| formula | method | remark | result |
|---|---|---|---|
| LiCl(100) on Rb$_2$PtS$_2$(011), coincidence cell 2 | r2SCAN+rVV10 | - | W$_{sep}$ 0.365 J/m^2; smallest cross-interface atomic separation 2.56 Å; interface dipole barrier 1.48 eV |
| VN(100) on Sb(0001) | r2SCAN+rVV10 | - | W$_{sep}$ 0.579 J/m^2; smallest cross-interface atomic separation 2.88 Å; work function difference (VN minus Sb) -0.637 eV |
| MgSiAs$_2$(110) on AgGaS$_2$(110) | r2SCAN+rVV10 | - | W$_{sep}$ 1.51 J/m^2; smallest cross-interface atomic separation 2.19 Å; interface dipole barrier -0.309 eV |
| Ba$_5$Sb$_4$(001) on BaHBr(001) | r2SCAN+rVV10 | - | W$_{sep}$ 0.325 J/m^2; smallest cross-interface atomic separation 3.28 Å; interface dipole barrier -0.393 eV |
| PtSi(100) on MgO(100) | r2SCAN+rVV10 | this method failed a lab check: work of separation | W$_{sep}$ 1.26 J/m^2 |
| CaO(100) on CdTe(110), coincidence cell 2 | r2SCAN+rVV10 | - | W$_{sep}$ 0.317 J/m^2; smallest cross-interface atomic separation 2.23 Å; interface dipole barrier -1.15 eV |
| triclinic HfZrO$_4$(101) [baddeleyite (-101)] on AlF$_3$(11-20) | r2SCAN+rVV10 | - | W$_{sep}$ 1.88 J/m^2; smallest cross-interface atomic separation 1.78 Å; interface dipole barrier -2.33 eV |
| NaI(100) on TmNiSb(100) | r2SCAN+rVV10 | - | W$_{sep}$ 0.946 J/m^2; smallest cross-interface atomic separation 2.77 Å; interface dipole barrier -1.34 eV |
| Pt(110) on NiS(02-21) | r2SCAN+rVV10 | - | W$_{sep}$ 2.72 J/m^2; smallest cross-interface atomic separation 2.25 Å; work function difference (Pt minus NiS) 0.131 eV |
| Ti(10-11) on Os(10-10) | r2SCAN+rVV10 | - | W$_{sep}$ 6.39 J/m^2; smallest cross-interface atomic separation 2.50 Å; work function difference (Ti minus Os) -1.11 eV |
| LiCl(100) on GaP(100) | r2SCAN+rVV10 | - | W$_{sep}$ 0.258 J/m^2; smallest cross-interface atomic separation 2.51 Å; interface dipole barrier -0.748 eV |
| Ca$_2$Sn(001) on BaO$_2$(001) | r2SCAN+rVV10 | - | W$_{sep}$ 2.16 J/m^2; smallest cross-interface atomic separation 2.06 Å; interface dipole barrier -0.0658 eV |
| AlN(11-20) on MgSiN$_2$(010) | r2SCAN+rVV10 | - | W$_{sep}$ 4.89 J/m^2; smallest cross-interface atomic separation 1.78 Å; interface dipole barrier 0.424 eV |
| NiF$_2$(100) on TiO$_2$(101) (I4$_1$/amd) | r2SCAN+rVV10 | - | W$_{sep}$ 0.846 J/m^2; smallest cross-interface atomic separation 1.91 Å; interface dipole barrier 0.439 eV |
| RuSe$_2$(100) on FeSe$_2$(101) | r2SCAN+rVV10 | - | W$_{sep}$ 1.58 J/m^2; smallest cross-interface atomic separation 2.41 Å; interface dipole barrier -0.0909 eV |
| VN(100) on YPtSb(100) | r2SCAN+rVV10 | this method failed a lab check: work of separation | W$_{sep}$ 1.44 J/m^2 |
| Fm-3m RbBr(100) on P21/c La2SiO5(10-1) | r2SCAN+rVV10 | - | W$_{sep}$ 0.446 J/m^2; smallest cross-interface atomic separation 2.68 Å; interface dipole barrier -0.693 eV |
| BaF$_2$(111) on CsCuO(010), coincidence cell 4 | r2SCAN+rVV10 | - | W$_{sep}$ 0.258 J/m^2; smallest cross-interface atomic separation 2.74 Å; interface dipole barrier 1.40 eV |
| NaI(100) on ScAuSn(100) | r2SCAN+rVV10 | - | W$_{sep}$ 0.715 J/m^2; smallest cross-interface atomic separation 3.09 Å; interface dipole barrier -1.46 eV |
| Pt$_2$Si(112) on hexagonal Si$_3$N$_4$(10-10), coincidence cell 2 | r2SCAN+rVV10 | this method failed a lab check: work of separation | W$_{sep}$ 2.10 J/m^2 |
| KF(100) on Cd$_2$GeAs$_4$(001) | r2SCAN+rVV10 | - | W$_{sep}$ 0.176 J/m^2; smallest cross-interface atomic separation 3.49 Å; interface dipole barrier -0.309 eV |
| NdGa$_2$(10-12) on cubic SrZrO$_3$(100) | r2SCAN+rVV10 | this method failed a lab check: work of separation | W$_{sep}$ 2.00 J/m^2 |
| Pm-3m NbIr3(100) on P4/nmm WO3(001) | r2SCAN+rVV10 | this method failed a lab check: work of separation | W$_{sep}$ 1.97 J/m^2 |
| NbSe$_2$(0001) on TlF$_3$(010) | r2SCAN+rVV10 | this method failed a lab check: work of separation | W$_{sep}$ 0.412 J/m^2 |
| Fm-3m ScSb(100) on Fm-3m CdF2(110) | r2SCAN+rVV10 | this method failed a lab check: work of separation | W$_{sep}$ 1.28 J/m^2 |
| ZnF$_2$(100) on HfSiO$_4$(110), coincidence cell 2 | r2SCAN+rVV10 | - | W$_{sep}$ 2.02 J/m^2; smallest cross-interface atomic separation 1.96 Å; interface dipole barrier -0.175 eV |
| P213 CoSi(111) on P63mc AlN(0001)A | r2SCAN+rVV10 | this method failed a lab check: work of separation | W$_{sep}$ 4.25 J/m^2 |
| NaCl(110) on CdO(100) | r2SCAN+rVV10 | - | W$_{sep}$ 0.585 J/m^2; smallest cross-interface atomic separation 2.38 Å; interface dipole barrier 0.0430 eV |
| Nb$_4$AlC$_3$(0001) on AlInAs$_2$(112) [zincblende (110)] | r2SCAN+rVV10 | this method failed a lab check: work of separation | W$_{sep}$ 2.64 J/m^2 |
| SrMg$_2$Sb$_2$(0001) on SrCaGe(001) | r2SCAN+rVV10 | - | W$_{sep}$ 1.19 J/m^2; smallest cross-interface atomic separation 2.52 Å; interface dipole barrier 0.796 eV |
| two-layer SiSb$_2$Te$_4$ | r2SCAN+rVV10 | this method failed a lab check: work of separation | work of separation W$_{sep}$ 0.343 J/m^2 |
| IrO$_2$(101) on ZnSb$_2$O$_6$(101), coincidence cell 2 | r2SCAN+rVV10 | this method failed a lab check: work of separation | W$_{sep}$ 1.56 J/m^2 |